DFT results

A neutral Ga vacancy (next to 3 Au and 7 Cu) in Au3Cu7Ga4 [P-1] (28-atom cell) was studied in r2SCAN+rVV10, where its density of states within about 0.4 eV of the Fermi level equals 0.297 states/eV per atom.
The (110) surface of Pd7SnP2 [Fmmm] (5.9 Å film) was studied in r2SCAN, where its density of states within about 0.2 eV of the Fermi level equals 0.444 states/eV per atom.
Within LDA, a hexagonal TiPd2In(10-10) slab [P63/mmc, no. 194] (11.4 Å thick) is found to have a calculated band gap of 0.00 eV.
A neutral Va_Ge center (4-fold site) in monoclinic LaPtGe2 [P21/m, no. 11] (32-atom supercell) was studied in HSEsol, where its density of states within about 0.4 eV of the Fermi level equals 0.348 states/eV per atom.
A La_Ca center in orthorhombic Ca2Pd4Ge3Si [C222, no. 21] (1 in every 6 substituted) was studied in r2SCAN+SOC, where its density of states within about 0.4 eV of the Fermi level equals 0.432 states/eV per atom.
A F_O center in orthorhombic Rb2PdO2 [Immm, no. 71] (1 in every 14 substituted) was studied in DD-RSH-CAM, where its calculated widest gap near the Fermi level equals 4.282 eV, its calculated gap between filled and empty levels equals 4.282 eV, its net spin moment of the cell equals 1 μB and its largest spin moment on one atom equals 0.753 μB.
A neutral F interstitial in Rb2LiCdF6 [Fm-3m] (40-atom cell, from the pure elements) was studied in HSE06 (remark: doubtful: it includes the strain energy of another functional's geometry), where its formation energy equals 0.50 eV.
Within r2SCAN, a neutral Bi-on-Y antisite (site 1 of 2) in Y8Sn5Bi [I-4] (28-atom cell, from the pure elements) is found to have a formation energy of 1.84 eV.
A Cd_Ag center in cubic CaPt4Ag [F-43m, no. 216] (1 in every 8 substituted) was studied in r2SCAN+SOC, where its substitution energy equals -0.57 eV.
Within r2SCAN, a tetragonal AuCuIn(001) slab [I4/mmm, no. 139] (13.6 Å thick) is found to have a surface energy of 0.76 J/m2.
Within PBEsol, a cubic TbPo(110) slab [Fm-3m, no. 225] (9.0 Å thick) is found to have a mean distance to the nearest neighbour of 3.124 Å, a distance between the film's outermost nuclei of 7.186 Å and a shortest distance between two atoms of 3.065 Å.
Within LDA, a Fe_Ga center (site 1 of 6) in trigonal Ga6TeSe5 [P3m1, no. 156] (1 in every 18 substituted) (remark: doubtful: the moment doesn't fit the electron count, so bands are partly filled on this k-mesh) is found to have a calculated gap between filled and empty levels of 0.000 eV.
Within r2SCAN+SOC, monoclinic Pd8PtTe6 [Pm, no. 6] (middle impurity pair) (remark: doubtful: it includes the strain energy of another functional's geometry) is found to have an interaction energy of the pair (negative for attraction) of -0.006 eV.
A two-dimensional (2D) nanosheet of monoclinic MnNiS4 [C2/m, no. 12] (2 ML) was studied in MS-PBEl, where its magnetic moment equals 0.50 μB/atom.
Within PBEsol, a neutral Au_In center in cubic CaAu2In [Fm-3m, no. 225] (supercell size: 32 atoms, reference: pure elements) is found to have a formation energy of 0.38 eV.
Within r2SCAN, a neutral Fe_Ga center in cubic Fe3Ga [Pm-3n, no. 223] (32-atom supercell) is found to have a density of states within about 0.4 eV of the Fermi level of 0.600 states/eV per atom, a spin polarisation near the Fermi level of -38.99 %, a net spin moment of the cell of 63.61 μB and a largest spin moment on one atom of 2.798 μB.
A Sn_Sb center in orthorhombic InAlPSb [Pmc21, no. 26] (1 in every 8 substituted) was studied in r2SCAN (remark: doubtful: the k-mesh, or the interpolation on it, may be too coarse), where its mean distance from the doped site to its 4 nearest neighbours equals 2.703 Å.
A neutral O vacancy (site 1 of 8) in TiGeO4 [Cm] (36-atom cell, from the pure elements) was studied in r2SCAN, where its formation energy equals 4.38 eV.
Within HSE06, a Pb_In center (next to 3 As and 1 Sb) in trigonal In2Al6AsSb7 [P3m1, no. 156] (1 in every 6 substituted) (remark: doubtful: it includes the strain energy of another functional's geometry) is found to have a substitution energy of 1.27 eV.
a hexagonal TaSn2(0001) slab [P6422, no. 181] (9.8 Å thick) was studied in r2SCAN, where its density of states within about 0.2 eV of the Fermi level equals 0.915 states/eV per atom.
rhombohedral CoOsF6 [R-3, no. 148] was studied in PBEsol+U (remark: doubtful: the moment doesn't fit the electron count, so bands are partly filled on this k-mesh), where its largest spin moment on one atom equals 2.616 μB.
Within HSE06, a neutral Cu_Rh center in orthorhombic RhCu2Al4 [Cmmm, no. 65] (42-atom supercell) is found to have a density of states within about 0.4 eV of the Fermi level of 0.182 states/eV per atom.
Within PBEsol, a Br_Cl center in trigonal Cs2LiRhCl6 [P-3m1, no. 164] (1 in every 18 substituted) is found to have a substitution energy of 0.31 eV.
Within r2SCAN+SOC, a Ti_Al center in hexagonal aluminium diboride (AlB2) [P6/mmm, no. 191] (1 in every 24 substituted) is found to have a density of states within about 0.4 eV of the Fermi level of 0.114 states/eV per atom.